First-principles data

DFT-r2SCAN gives c-Na3PSe4 a formation energy per atom of -0.91 eV/atom.
DFT-r2SCAN predicts that SrRh2As2 (P3221) has a formation energy per atom of -0.90 eV/atom.